Simulation summary

Q: What does r2SCAN+D3(BJ) give for SnSSe in P63mc (+1% biaxial strain in the (0001) plane)?
A: The energy difference ΔE with respect to the unstrained lattice is 2.130 meV atom⁻¹ and the average in-plane stress (σxx + σyy)/2 (tensile > 0) is 1.405 GPa.

Task: estimate the DFT (r2SCAN) result for ordered MgSe0.5S0.5 in P-4m2 (-3% uniaxial strain along [100], other dimensions held).
Answer: energy difference ΔE with respect to the unstrained lattice 6.368 meV atom⁻¹ and longitudinal stress in uniaxial tension (+) or compression (−) -2.797 GPa

Task: estimate the DFT (r2SCAN) result for ordered Ba0.75Sr0.25NiO2 in Imm2 (+0.5% uniaxial strain along [001]).
Answer: energy difference ΔE with respect to the unstrained lattice 0.125 meV atom⁻¹ and longitudinal stress in uniaxial tension (+) or compression (−) 0.646 GPa

Q: What does MACE-MPA-0 (machine-learned potential) give for Pd8AuGe2 in C2/m (+1.5% biaxial strain in the (001) plane)?
A: The energy difference ΔE with respect to the unstrained lattice is 3.492 meV atom⁻¹ and the average in-plane stress (σxx + σyy)/2 (tensile > 0) is 2.342 GPa.

Q: What does DFT-PBEsol give for V3Ta5 in P4/mmm (+2% biaxial strain in the (001) plane, other dimensions held) (remark: doubtful)?
A: The energy difference ΔE with respect to the unstrained lattice is 16.52 meV atom⁻¹.

Q: What does MACE-MPA-0 (machine-learned potential) give for UPd2Si2 in I4/mmm (+1.2% biaxial strain in the (001) plane)?
A: The energy difference ΔE with respect to the unstrained lattice is 2.075 meV atom⁻¹ and the average in-plane stress (σxx + σyy)/2 (tensile > 0) is 1.582 GPa.

Q: What does SevenNet-0 (machine-learned potential) give for Ni2In3 in P-3m1 (+1.5% uniaxial strain along [11-20], other dimensions held)?
A: The energy difference ΔE with respect to the unstrained lattice is 1.474 meV atom⁻¹ and the longitudinal stress in uniaxial tension (+) or compression (−) is 1.728 GPa.

Q: What does PET-OMat-S (machine-learned potential) give for TiNb2Mn3 in P4/mmm (+3.6% uniaxial strain along [001], other dimensions held)?
A: The energy difference ΔE with respect to the unstrained lattice is 18.46 meV atom⁻¹ and the longitudinal stress in uniaxial tension (+) or compression (−) is 11.26 GPa.

Task: estimate the DFT-PBEsol result for In4BAs3Sb2 in R3m (+0.5% biaxial strain in the (11-20) plane).
Answer: energy difference ΔE with respect to the unstrained lattice 0.393 meV atom⁻¹ and average in-plane stress (σxx + σyy)/2 (tensile > 0) 0.524 GPa

Q: What does OFR2 give for Ni6SiGe in P4/mmm (+2% uniaxial strain along [100], other dimensions held)?
A: The energy difference ΔE with respect to the unstrained lattice is 3.918 meV atom⁻¹ and the longitudinal stress in uniaxial tension (+) or compression (−) is 6.449 GPa.

Task: estimate the DFT (r2SCAN) result for B20 cobalt monogermanide (-3.6% biaxial strain in the (001) plane, other dimensions held).
Answer: energy difference ΔE with respect to the unstrained lattice 46.47 meV atom⁻¹ and average in-plane stress (σxx + σyy)/2 (tensile > 0) -19.05 GPa

Q: What does MS-B86bl give for orthorhombic tridymite (silicon(IV) oxide) in C2221 (-2% uniaxial strain along [100])?
A: The energy difference ΔE with respect to the unstrained lattice is 1.633 meV atom⁻¹ and the longitudinal stress in uniaxial tension (+) or compression (−) is -1.102 GPa.

Q: What does Stillinger-Weber (force field) give for CdZn2SeTe2 in P3m1 (+1.5% uniaxial strain along [11-20])?
A: The energy difference ΔE with respect to the unstrained lattice is 1.142 meV atom⁻¹ and the longitudinal stress in uniaxial tension (+) or compression (−) is 0.869 GPa.

Task: estimate the DFT (r2SCAN) result for YSc2Pd3 in P4/mmm (+0.8% biaxial strain in the (001) plane) (remark: doubtful).
Answer: energy difference ΔE with respect to the unstrained lattice 1.364 meV atom⁻¹

Task: estimate the PET-MAD-S 1.6 (machine-learned potential) result for Pt10CdIn in Cmmm (+1.6% biaxial strain in the (001) plane, other dimensions held).
Answer: energy difference ΔE with respect to the unstrained lattice 9.925 meV atom⁻¹ and average in-plane stress (σxx + σyy)/2 (tensile > 0) 6.017 GPa

Task: estimate the DFT-PBEsol result for zinc metagermanate ilmenite (+2.25% shear strain between [0001] and [1-100]).
Answer: energy difference ΔE with respect to the unstrained lattice 0.468 meV atom⁻¹ and shear stress τ 0.676 GPa